Calculations on the nitrogen-decorated oxygen vacancy close to the a-Al$_{2}$O$_{3}$/bixbyite-In$_{2}$O$_{3}$(001) interface (5.2 angstroms inside the Al$_{2}$O$_{3}$ (amorphous) from interface 1) with DFT-HSE06 (remark: one site in one model) yield a net spin moment (charge state +1) of 0.00 μB, a length of the N atom's shortest bond, to O (charge state +1) of 1.532 Å and an intrinsic atomic orbital (IAO) charge of the N atom (charge state +1) of -0.69 e. Calculations on 2H-stacked MoS$_{2}$ (P63/mmc) in which arsenic substitutes for 2.08% of the sulfur atoms (impurity density 7.7×10²⁰ cm⁻³) (neutral dopants periodically arranged in the layered bulk, cell fixed to the undoped r2SCAN+rVV10 one, spin-orbit interaction omitted) with HSE06 on r²SCAN+rVV10 geometries (remark: this method missed its lab check) yield an optical effective mass along c (undoped host with as many holes in rigid bands) of 0.991 m_e and an optical effective mass perpendicular to c (undoped host with as many holes in rigid bands) of 0.732 m_e. With transition-state theory on rev-vdW-DF2//r²SCAN+rVV10 (no better than guessing on published processes), we obtain for the initial uptake of bis(ethylcyclopentadienyl)ruthenium after the inhibitor bis(dimethylamino)dimethylsilane (100 Pa; a layer with a one-molecule gap in each cell wherever it stays, which leaves Co(0001) and SiOCH with none) on pristine Co(0001) against a methylated amorphous SiO$_{2}$ model of SiOCH bearing 2.8 Si-CH$_{3}$ and 1.4 OH groups per nm² (p$_{precursor}$ = 10 Pa) (remark: this method missed its lab check on sticking probabilities; first steps on ideal surfaces, not a film's selectivity; one patch of a glass that a learned potential made; the slab may have a lower form; this approach missed its lab check on selectivity; uptake on Co(0001) may be too high; uptake on SiOCH may be too high) a log10 of the uptake rate on Co(0001) over that on SiOCH (250 °C) of 16.6 and a log10 of the uptake rate on Co(0001) over that on SiOCH (350 °C) of 13.3. With DFT-r2SCAN, we obtain for Y-doped wurtzite GaN with Y on 16.7% of cation sites ((0001)-oriented film at -1% epitaxial strain, biaxial, one Ga$_{40}$Y$_{8}$N$_{48}$ special quasirandom structure, uniform switching through the hexagonal layered (h-BN-type) phase) (remark: the same calculation in r2SCAN+rVV10 missed its lab check; real films switch at far lower fields) an intrinsic coercive field from the path's steepest slope (forward) of 39.4 MV/cm and an intrinsic coercive field from the path's steepest slope (backward) of 39.0 MV/cm. Calculations on interstitial He diffusion in copper dialuminide (space group I4/mcm) (slowest axis, ∥ (001) plane) with r²SCAN + harmonic transition-state theory (remark: not checked against measurements; most of the impurity would be trapped at vacancies, so a measured diffusivity would be lower) yield a log10 of the diffusivity in m²/s (100 °C) of -22.0, a log10 of the diffusivity in m²/s (400 °C) of -14.9, a log10 of the diffusivity in m²/s (800 °C) of -11.6, an activation energy of diffusion (Arrhenius slope at 400 °C) of 1.18 eV and a log10 of the diffusion prefactor D0 in m²/s (400 °C) of -6.1. Calculations on dissociative electron attachment to gas-phase ScCl$_{3}$(CO) producing ScCl$_{3}$⁻ and CO with B2GP-PLYP-D3(BJ)//ωB97X-D3(BJ) (remark: not checked against measurements) yield a thermochemical threshold energy at 0 K of -1.05 eV. With DD-r²SCAN, we obtain for a Si$_{\mathrm{Hf}}$-N$_{\mathrm{i}}$ pair in monoclinic hafnium oxide (space group P2$_{1}$/c) (most stable configuration of each charge state) (remark: not checked against measurements) a relaxation volume (charge +2, Fermi level at the valence band top) of 4.5 Å³ and a relaxation volume (charge +2, Fermi level at the conduction band bottom) of 7.0 Å³. With rev-vdW-DF2//r²SCAN+rVV10, we obtain for the reaction Hf* + 4 F* + 4 SiBr4(g) → Hf vacancy + HfBr4(g) + 4 SiFBr3(g) at a top Hf atom (originally bonded to 6 F) on amorphous HfF$_{4}$ model (1.39 nm² supercell) (remark: r2SCAN+rVV10 missed its lab check on which materials etch; one site of one small amorphous model) an overall reaction energy per atom removed of 1.18 eV.